With DFT-r2SCAN, we obtain for a neutral B interstitial in La2RhGe [Amm2] (24-atom cell, from the pure elements) a defect formation energy of -0.1 eV.

Calculations on the (001) face of χ-Fe5C2 (12.2 Å thick film) with DFT-PBEsol yield a specific surface energy of 3.1 J/m2.

Calculations on SrSn2Se3 [Pmc21] with MS1 yield a harmonic mean of the directional hole effective masses of 0.257 mₑ.

Calculations on the (010) face of ordered La2Br2.5Cl0.5 [No. 12] (4.0 Å thick film) with DFT-HSE06 yield a calculated Eg (direct) of 0.731 eV.

With DFT-HSE06, we obtain for a film, in (010) orientation, of MgPdF4 (~13 Å slab cut parallel to {110} of the tetragonal parent structure, with Cl occupying the outermost F sites) a calculated band-gap energy of 0.0 eV.

With SevenNet-l3i5 (machine-learned potential), we obtain for the (111) face of vacancy-ordered double perovskite Cs2ZrCl6 (12.0 Å thick film) a specific surface energy of 0.0 J/m2.

With r2SCAN+SOC, we obtain for the (100) face of Ta3Mo5 [No. 107] (4.5 Å thick film) a work function Φ of 4.5 eV.

With DFT-r2SCAN, we obtain for B2NP [No. 115] a cell parameter a of 2.904 Å and a lattice parameter c of 8.170 Å.

With HISS, we obtain for the (10-10) surface of Mg2Ir3Sb [P-3m1] (7.7 Å film) a calculated band-gap energy of 0.0 eV.

Calculations on the (11-20) surface of Pb4CdSTe4 [R-3m] (6.6 Å film) with r2SCAN+rVV10 (remark: doubtful: it includes the strain energy of another functional's geometry) yield a specific surface energy of 0.5 J/m2.

Calculations on neutral V_In in Mg3NiIn3Ge2 [No. 157] (relative to the pure elements, supercell of 27 atoms) with DFT-HSE06 (remark: doubtful: it includes the strain energy of another functional's geometry) yield a defect formation energy of 1.0 eV.

Calculations on PdTe2 [No. 62] with optB86b-vdW yield an electronic density of states near the Fermi level (within about 0.4 eV) of 0.459 states/eV per atom.